{"compound": "YSc2RhAl3Si2", "space_group": "Amm2", "method": "DFT-r2SCAN", "number of 3p electrons per aluminum atom in filled states": 2.2, "occupied Al 3p band centre relative to EF [eV]": -3.74, "number of 3p electrons per silicon atom in filled states": 3.1, "occupied Si 3p band centre relative to EF [eV]": -3.25}
{"compound": "BaCa2CdCl8", "space_group": "P2/m", "method": "r²SCAN+rVV10", "ΔE(VB1–VB2) [eV]": 0.02}
{"compound": "Ag2Pd3Te8", "space_group": "C2/m", "method": "r²SCAN+rVV10", "resistivity × MFP, worst axis [×10⁻¹⁶ Ω m²]": 39.3}
{"compound": "Nb3AsN", "space_group": "Cmcm", "method": "DFT-r2SCAN", "interband contribution to ε2 at 3 eV": 18, "interband contribution to ε2 at 5 eV": 9.8}
{"compound": "Y6Ge2AsS3", "space_group": "C2/m", "method": "DFT-r2SCAN", "interband contribution to ε2 at 3 eV": 7.8, "interband contribution to ε2 at 5 eV": 7.2}
{"compound": "Ba3Zn8Ga3", "space_group": "C2/m", "method": "DFT-r2SCAN", "small-sphere absorption in water over the 400–700 nm range [μm²/μm³]": 15, "small-sphere absorption in water over the 700–1350 nm range [μm²/μm³]": 5.1}
{"compound": "Na3Th2NpN6", "space_group": "C2/m", "method": "DFT-HSE06", "theoretical energy gap [eV]": 2.1}
{"compound": "Pd8Al2B", "space_group": "C2/m", "method": "DFT-r2SCAN", "magnitude of the B quadrupole coupling constant [MHz]": 1.17, "highest NQR transition frequency for B [MHz]": 0.607}
{"compound": "YCuGeSe3", "space_group": "Cmcm", "method": "DFT-r2SCAN", "average Bader volume of Y [Å³]": 14.8, "average Bader volume of Cu [Å³]": 13.2, "average Bader volume of Ge [Å³]": 21.2, "average Bader volume of Se [Å³]": 30.6}
{"compound": "Ac3Zn2MnO9", "space_group": "P-3m1", "method": "r²SCAN+U", "magnetic moment at the Zn site [Bohr magnetons]": 0.09, "magnetic moment at the Mn site [Bohr magnetons]": 2.61}
{"compound": "MgGeWO6", "space_group": "P-31c", "method": "DFT-r2SCAN", "density of states effective mass for electrons [m₀]": 1.1, "CB effective density of states at room temperature [cm^-3]": 3e+19, "spacing of the two lowest CBs [eV]": 0.00, "effective mass of holes [m₀]": 2.8, "hole density-of-states effective mass [m₀]": 8.9, "effective DOS Nv (T = 300 K) [cm^-3]": 6.7e+20}
{"compound": "Mg3InGa7", "space_group": "Cmcm", "method": "DFT-r2SCAN", "reflectance dip wavelength [nm]": 610, "reflectance at the dip [%]": 73}